First-principles data

Crystal & Space group & System & Method & Remark & Result \\
\hline
Ge3Sc2Se2Te4 & R3m & - & rVV10 & - & lowest optical phonon at the zone centre (negative if imaginary) 24.94 cm⁻¹ \\
InZnTi$_{4}$O$_{2}$ & P-6m2, no. 187 & -2.4% (10-10) biaxial strain & r2SCAN+D3(BJ)-ATM+SOC & - & volume 13 Å³ per atom \\
Al$_{5}$ScN$_{6}$ & P3m1, no. 156 & - & optB88-vdW & - & mean electron mass 1.00 electron masses \\
ZrAg$_{2}$F$_{6}$ & P-31m, no. 162 & - & PBEsol & doubtful & hole mass (harmonic mean over directions) 8.573 m_e \\
Fe$_{3}$YLa$_{2}$Si$_{6}$ & C2/m, no. 12 & - & HSE06 & - & density of states within about 0.4 eV of the Fermi level 0.545 states/eV per atom \\
Sr2Au & Pnnm & +1.2% biaxial strain in the (010) plane & PET-MAD-S 1.6 (machine-learned potential) & without LO-TO splitting & top optical phonon 125 cm⁻¹ \\
RuNbTa$_{2}$ & P4/mmm, no. 123 & - & HSEsol+SOC & - & density of states within about 0.2 eV of the Fermi level 0.375 states/eV per atom; mean Fermi velocity 6.788 10⁵ m/s \\
VZrHfN$_{2}$ & R3m, no. 160 & lattice fixed to that of HfZrNbN$_{2}$ & PBEsol & - & density of states within about 0.2 eV of the Fermi level 0.518 states/eV per atom; Drude plasma energy (mean over directions) 3.958 eV; Drude plasma energy (in the basal plane) 3.263 eV; Drude plasma energy (along c) 5.069 eV; resistivity times mean free path, ρλ (mean over directions) 13.63 10⁻¹⁶ Ω m²; resistivity times mean free path, ρλ (in the basal plane) 18.36 10⁻¹⁶ Ω m² \\
tetragonal zircon BiVO4 & I41/amd & - & vdW-DF-cx & - & lowest optical phonon at the zone centre (negative if imaginary) 49.97 cm⁻¹ \\
ordered CdSe$_{0.8}$Te$_{0.2}$ & I4/mmm, no. 139 & - & PET-MAD-S 1.6 (machine-learned potential) & without LO-TO splitting & top optical phonon 165 cm⁻¹ \\
Al$_{2}$ZnZr & P4/mmm, no. 123 & - & optB88-vdW & - & volume 17 Å³ per atom \\
HgK$_{2}$SiS$_{2}$Se$_{2}$ & C2, no. 5 & - & LDA & - & energy of formation -0.9 eV per atom \\